First-principles data

formula	case	method	remark	²⁷Al isotropic hyperfine coupling constant [MHz]	b(²⁷Al) = (A∥ − A_iso)/2 [MHz]
sapphire (aluminum oxide)	aluminum-site manganese (Mn(Al)), charge +1, spin 3/2, about C3 symmetry, nucleus: Al with 6 O at 1.85 to 1.97 Å, 3.49 Å from the atom with the most spin, mean of 3 alike	DD-PBE0 on HSE06 geometries	the isotropic part lacks core polarization	0.92	0.51
aluminum nitride	defect pair of aluminum-site germanium and aluminum-site titanium (Ge(Al)–Ti(Al)), charge -1, spin 1/2, about Cs symmetry, nucleus: Al with 4 N at 1.86 to 1.90 Å, 3.32 Å from the atom with the most spin, mean of 2 alike	r²SCAN on HSE06 geometries	the isotropic part lacks core polarization	19.1	1.32
sinoite (disilicon dinitride oxide)	defect pair of silicon-site aluminum and silicon-site phosphorus (Al(Si)–P(Si)), charge +1, spin 1/2, about C1 symmetry, nucleus: Al with 1 O at 1.74 Å and 3 N at 1.79 to 1.92 Å, part of the defect, 1.92 Å from the atom with the most spin	r²SCAN on HSE06 geometries	the isotropic part lacks core polarization	-21.5	0.45
hexagonal germania	germanium-site aluminum (Al(Ge)), charge +1, spin 1, about C2 symmetry, nucleus: Al with 4 O at 1.68 to 1.84 Å, part of the defect, 1.84 Å from the atom with the most spin	PBEsol on HSE06 geometries	the isotropic part lacks core polarization	-19.9	-0.28